First-principles data

a Si dangling bond back-bonded to three Si atoms near the SiO2/Si(001) interface (0.7 Å into the Si from interface 2, total charge 0, reaction: Si-H → bare Si + H in a nearby bond) was studied in HSE06 + transition-state theory with a kT/h prefactor (remark: one path at one site in one model; the products have a lower arrangement; this method missed its lab check), where its log10 of the zero-point-corrected reverse rate per second (at 125 °C) equals 10.0 and its log10 of the zero-point-corrected reverse rate per second (at 400 °C) equals 11.4.
A C_O center in polar orthorhombic HfO2 (Pca2_1, #29) (4-coordinate O site, mean O–Hf bond length 2.18 Å, spin-only moments 0 μB (charge +6) and 1 μB (charge +5), charge +5 in a higher-lying local minimum) was studied in DFT (r2SCAN) (remark: it has rearranged away from the named sites; one charge is never the lowest (negative U); an unsure charge correction; a lower structure may be missing), where its mass-weighted displacement ΔQ between the charge states (+6/+5) equals 2.95 amu^½ Å and its largest displacement of an atom between the charge states (+6/+5) equals 0.28 Å.
Within rev-vdW-DF2, an untwisted (0°) bilayer of MgCl2 atop SnS2 with the stacking sequence AbC AbC (site order bottom to top, uppercase = anion, coherently strained layers) (remark: not checked against measurements) is found to have a valence band maximum relative to the vacuum above of -6.793 eV and a conduction band minimum relative to the vacuum above of -5.306 eV.
Within LDA on PBEsol geometries, randomly distributed Os_Al substitutional defects in cubic AlOs (Pm-3m, #221) (6.1 per 100 lattice sites, i.e. 12% of the Al sublattice, ferromagnetic initialization) (remark: relaxed without spin) is found to have a density of states at the Fermi level of 0.70 states/(eV atom).
The reaction O-Ti(C5Me5)(OMe)2* + H2O → O-Ti(C5Me5)(OH)(OMe)* + MeOH (co-reactant's ligand exchange; following O-H* + Ti(C5Me5)(OMe)3 → O-Ti(C5Me5)(OMe)2* + MeOH; the grafted Ti is bonded to one O of the surface) on hydroxylated anatase TiO2(001), with 4.7 terminal OH per nm² (1.28 nm² cell) was studied in HSE06-D3(BJ)//r²SCAN+rVV10 (remark: r2SCAN+rVV10 missed its lab check on barriers), where its activation barrier (from the adsorbed state) equals 0.96 eV, its transition-state energy (relative to the separated reactants) equals 0.15 eV, its reverse barrier (from the adsorbed products) equals 0.19 eV and its overall barrier (largest rise from any state to a later one, desorption included) equals 0.96 eV.
Within DFT (PBEsol), a Si_i center in tetragonal MoSi2 (I4/mmm, #139) (remark: the same calculation in r2SCAN missed its lab check on diffusion in compounds) is found to have a migration barrier (in the basal plane) of 0.36 eV.
The reaction HF(g) → HF(surface, split or whole) on GaN(0001), with three F for every four top Ga atoms, after adsorbing 1.9 HF per nm² (1.05 nm² cell) was studied in r²SCAN+rVV10 (remark: not checked against measurements; a rebuilt layer, which a real surface needn't reach; the polar slab has an unscreened field), where its mean reaction energy (from zero up to this coverage) equals -1.73 eV and its mean reaction energy (from 1.0 per nm² up to this coverage) equals -2.14 eV.
Within rev-vdW-DF2//r²SCAN+rVV10, the etch step *Co + *F → CoF(g) (the Co is an adatom, and takes F from the terrace) on Co(0001) with 1.2 F per nm² on its terrace (0.84 nm² cell) (remark: not checked against measurements; the open-shell product is less sure) is found to have an overall barrier (largest rise from any state to a later one, desorption included) of 3.55 eV.